Computed values

orthorhombic (Pca2_1) Hf0.5Zr0.5O2(001) ferroelectric capacitor with W(110) electrodes at zero bias, 8 cation planes thick, ordered alloy, at -2% biaxial strain, bcc W strained to fit the film, abrupt single-domain model, polarization counted from cubic fluorite by LDA on r2SCAN+rVV10 geometries (remark: the same calculation in HSE06 missed its lab check) -> electron SBH at the interface on the tail side of the polarization vector 1.36 eV, n-type SBH (polarization into the interface) 1.56 eV, EF − EV at the interface that the polarisation points away from 2.61 eV, hole Schottky barrier height with polarization pointing toward the interface 2.42 eV
short-circuited SrRuO3/BaTiO3/SrRuO3 (001) capacitor with a tetragonal P4mm film and RuO2-terminated electrodes, 13 cation planes thick, ending in BaO, cubic perovskite SrRuO3 strained to fit the film, abrupt single-domain model by HSE06 band edges on the r2SCAN+rVV10 line-up (remark: this method missed its lab check; sensitive to spin) -> electron SBH at the interface on the tail side of the polarization vector 1.37 eV, n-type SBH (polarization into the interface) 0.82 eV, EF − EV at the interface that the polarisation points away from 1.94 eV, hole Schottky barrier height with polarization pointing toward the interface 2.48 eV